Computed values

* thermal atomic layer deposition of Mo on Mo(111) using Mo((CH3)3CN)2(N(CH3)2)2 followed by HCOOH, doses: 10 Pa for 2 s then 100 Pa for 10 s, with 5 s purges: a mean-field microkinetic model on optB88-vdW//rev-vdW-DF2 (worse than guessing on published processes) (remark: this model missed its lab check; the model has no sink for the precursor's carbon, so any that stays limits growth; saturation is unsure, as dense layers rebuild the surface; self-limited growth, with solid MoC favoured) net number of Mo atoms deposited per unit area per cycle at 300 °C 0.68 atoms/nm², net number of Mo atoms deposited per unit area per cycle at 400 °C 0.87 atoms/nm²